{"formula": "Pd₃Te₄", "sg": "I4₁/amd, #141", "case": "copper atom occupying a palladium lattice site (4-fold site), 1 in every 12 substituted", "xc": "TM", "remark": "doubtful: it includes the strain energy of another functional's geometry", "ΔE_sub [eV]": 0.56}